DFT results

DFT-r2SCAN run on Sc2RhAl (Fm-3m) finished: n(Sc 3d) per atom summed over filled states = 1.8, occupied Sc 3d band centre relative to EF = -2.11 eV, n(Rh 4d) per atom summed over filled states = 8.3, occupied Rh 4d band centre relative to EF = -2.74 eV, n(Al 3p) per atom summed over filled states = 2.6, occupied Al 3p band centre relative to EF = -2.46 eV
DFT-r2SCAN run on triclinic KTaSiS5 (P-1) finished: n(K 3p) per atom summed over filled states = 6.0, occupied K 3p band centre relative to the VBM = -12.99 eV, n(Ta 5d) per atom summed over filled states = 3.5, n(Si 3p) per atom summed over filled states = 2.2, n(S 3p) per atom summed over filled states = 4.6, occupied S 3p band centre relative to the VBM = -2.14 eV
DFT-r2SCAN run on tetragonal Pd7ZnP2Te2 (I4/mmm) finished: n(Te 5s) per atom summed over filled states = 1.8, occupied Te 5s band centre relative to EF = -11.54 eV, n(Te 5p) per atom summed over filled states = 4.1, occupied Te 5p band centre relative to EF = -3.37 eV
DFT-r2SCAN run on La2PtCu3Ga4 (P-4m2) finished: n(Cu 3d) per atom summed over filled states = 9.7, occupied Cu 3d band centre relative to EF = -3.27 eV, n(Ga 4s) per atom summed over filled states = 1.2, occupied Ga 4s band centre relative to EF = -6.43 eV, n(Ga 4p) per atom summed over filled states = 2.3, occupied Ga 4p band centre relative to EF = -2.64 eV
DFT-r2SCAN run on bcc Pt finished: n(Pt 5d) per atom summed over filled states = 8.9, occupied Pt 5d band centre relative to EF = -3.08 eV
r2SCAN+U+rVV10 run on Cs2AgFeCl6 (Fm-3m) finished: n(Cl 3p) per atom summed over filled states = 5.6, occupied Cl 3p band centre relative to the VBM = -2.49 eV
DFT-r2SCAN run on monoclinic Y4Si3S12 (P21/c) finished: n(Y 4d) per atom summed over filled states = 1.6, n(Si 3p) per atom summed over filled states = 2.2, n(S 3p) per atom summed over filled states = 4.7, occupied S 3p band centre relative to the VBM = -2.24 eV
r2SCAN+rVV10 run on tetragonal SrEu2SbBr3 (P4/mmm) finished: n(Eu 5d) per atom summed over filled states = 1.2, occupied Eu 5d band centre relative to EF = -4.01 eV, n(Eu 4f) per atom summed over filled states = 7.0, occupied Eu 4f band centre relative to EF = -0.35 eV, n(Sb 5s) per atom summed over filled states = 1.5, occupied Sb 5s band centre relative to EF = -9.14 eV
DFT-r2SCAN run on Ru4PdGa5 (P4/mmm) finished: n(Ru 4d) per atom summed over filled states = 7.5, occupied Ru 4d band centre relative to EF = -2.11 eV, n(Pd 4d) per atom summed over filled states = 9.3, occupied Pd 4d band centre relative to EF = -3.72 eV, n(Ga 4s) per atom summed over filled states = 0.9, occupied Ga 4s band centre relative to EF = -7.61 eV
r2SCAN+rVV10 run on orthorhombic K2TeSe2 (Cmc21) finished: n(Se 4p) per atom summed over filled states = 4.8, occupied Se 4p band centre relative to the VBM = -1.96 eV
DFT-r2SCAN run on ScMg2Sn3 (Cmmm) finished: n(Sc 3d) per atom summed over filled states = 2.1, occupied Sc 3d band centre relative to EF = -1.88 eV, n(Sn 5s) per atom summed over filled states = 1.6, occupied Sn 5s band centre relative to EF = -7.45 eV, n(Sn 5p) per atom summed over filled states = 3.2, occupied Sn 5p band centre relative to EF = -3.12 eV
r2SCAN+U run on monoclinic K2U3TaO12 (C2/m) finished: n(K 3p) per atom summed over filled states = 6.0, occupied K 3p band centre relative to the VBM = -13.18 eV, n(U 6d) per atom summed over filled states = 1.6, occupied U 6d band centre relative to the VBM = -4.00 eV, n(U 5f) per atom summed over filled states = 2.4, occupied U 5f band centre relative to the VBM = -2.45 eV
r2SCAN+rVV10 run on monoclinic Rb2SiTe2Se (C2/m) finished: n(Rb 4p) per atom summed over filled states = 6.0, occupied Rb 4p band centre relative to the VBM = -10.80 eV, n(Si 3p) per atom summed over filled states = 2.4, n(Te 5s) per atom summed over filled states = 1.8, occupied Te 5s band centre relative to the VBM = -9.87 eV, n(Te 5p) per atom summed over filled states = 4.8
DFT-r2SCAN run on Sc8PSe3S4 (R-3m) finished: n(S 3p) per atom summed over filled states = 4.8, occupied S 3p band centre relative to EF = -5.65 eV
DFT-r2SCAN run on orthorhombic MoCo2B4 (Immm) finished: n(Mo 4d) per atom summed over filled states = 5.1, occupied Mo 4d band centre relative to EF = -4.76 eV, n(Co 3d) per atom summed over filled states = 7.8, occupied Co 3d band centre relative to EF = -2.55 eV, n(B 2p) per atom summed over filled states = 2.5, occupied B 2p band centre relative to EF = -6.23 eV
r2SCAN+rVV10 run on GaPSe3S (P1) finished: n(S 3p) per atom summed over filled states = 4.5, occupied S 3p band centre relative to the VBM = -2.92 eV
DFT-r2SCAN run on YAu4Ga2Al (R-3m) finished: n(Ga 4p) per atom summed over filled states = 2.4, occupied Ga 4p band centre relative to EF = -3.66 eV, n(Al 3p) per atom summed over filled states = 2.3, occupied Al 3p band centre relative to EF = -4.75 eV
r2SCAN+rVV10 run on monoclinic C6H6LiNO4 (P21/c) finished: n(H 1s) per atom summed over filled states = 0.6, occupied H 1s band centre relative to the VBM = -6.32 eV
DFT-r2SCAN run on monoclinic Ni4AuGa (C2/m) finished: n(Ni 3d) per atom summed over filled states = 8.9, occupied Ni 3d band centre relative to EF = -1.76 eV, n(Au 5d) per atom summed over filled states = 9.6, occupied Au 5d band centre relative to EF = -5.53 eV, n(Ga 4s) per atom summed over filled states = 1.3, occupied Ga 4s band centre relative to EF = -7.73 eV
DFT-r2SCAN run on orthorhombic RuPd3As2 (Ibam) finished: n(Ru 4d) per atom summed over filled states = 7.3, occupied Ru 4d band centre relative to EF = -2.76 eV, n(Pd 4d) per atom summed over filled states = 9.2, occupied Pd 4d band centre relative to EF = -3.02 eV, n(As 4s) per atom summed over filled states = 1.6, occupied As 4s band centre relative to EF = -12.14 eV
DFT-r2SCAN run on hexagonal BaThN2 (P63/mmc) finished: n(Ba 5p) per atom summed over filled states = 5.9, occupied Ba 5p band centre relative to the VBM = -12.78 eV, n(Th 6d) per atom summed over filled states = 1.9, occupied Th 6d band centre relative to the VBM = -2.04 eV, n(Th 5f) per atom summed over filled states = 0.6, occupied Th 5f band centre relative to the VBM = -1.26 eV
r2SCAN+rVV10 run on SnN2S2 (C2/m) finished: n(Sn 5s) per atom summed over filled states = 1.2, occupied Sn 5s band centre relative to the VBM = -7.36 eV, n(Sn 5p) per atom summed over filled states = 1.6, occupied Sn 5p band centre relative to the VBM = -3.62 eV, n(N 2p) per atom summed over filled states = 3.0, occupied N 2p band centre relative to the VBM = -5.06 eV
DFT-r2SCAN run on triclinic Gd4Hf3O12 (P-1) finished: n(Gd 5d) per atom summed over filled states = 1.2, occupied Gd 5d band centre relative to the VBM = -2.56 eV, n(Gd 4f) per atom summed over filled states = 7.1, occupied Gd 4f band centre relative to the VBM = -1.93 eV, n(Hf 5d) per atom summed over filled states = 1.7, occupied Hf 5d band centre relative to the VBM = -3.01 eV
DFT-r2SCAN run on Co2NbSn (Fm-3m) finished: n(Sn 5p) per atom summed over filled states = 3.1, occupied Sn 5p band centre relative to EF = -4.82 eV